Calculated properties

* Si(001)–SiO2 interface model 3, Si vacancy with added H (charge 0; spin moment 1 μB; 3.0 Å into the Si from the interface; nearest its centre are H at 0.6 Å, Si at 1.8 Å and Si at 2.1 Å) in a stack: PBEsol on HSE06 geometries (remark: atoms' shifts narrowly missed their lab check; one small model of the interface; atoms move off their sites) initial-state Si 2p binding-energy shift caused by the defect (one atom 3.9 Å from the defect's centre, the higher in value of 2 sorts there) 0.18 eV, initial-state O 1s binding-energy shift caused by the defect (one atom 4.1 Å from the defect's centre) 0.07 eV, initial-state Si 2p binding-energy shift caused by the defect (one atom 4.1 Å from the defect's centre) 0.17 eV, initial-state Si 2p binding-energy shift caused by the defect (one atom 4.2 Å from the defect's centre) -0.11 eV, initial-state Si 2p binding-energy shift caused by the defect (one atom 4.5 Å from the defect's centre) -0.09 eV
* amorphous InGaZnO4 capped with amorphous SiO2, O vacancy with 2 N in place of 2 O beside it (charge 0; 1.0 Å into the amorphous InGaZnO4 from the interface; nearest its centre are In at 2.1 Å, In at 2.5 Å and N at 2.5 Å) in a stack: PBEsol on HSE06 geometries (remark: atoms' shifts narrowly missed their lab check; one small model of the interface; includes a wider rearrangement of the stack) initial-state Si 2p binding-energy shift caused by the defect (one atom 3.9 Å from the defect's centre) 0.04 eV, initial-state O 1s binding-energy shift caused by the defect (one atom 4.0 Å from the defect's centre) 0.02 eV, initial-state O 1s binding-energy shift caused by the defect (one atom 4.2 Å from the defect's centre) -0.25 eV, initial-state In 3d binding-energy shift caused by the defect (one atom 4.3 Å from the defect's centre) -0.25 eV, initial-state O 1s binding-energy shift caused by the defect (one atom 4.6 Å from the defect's centre) -0.22 eV, initial-state O 1s binding-energy shift caused by the defect (one atom 4.8 Å from the defect's centre) -0.18 eV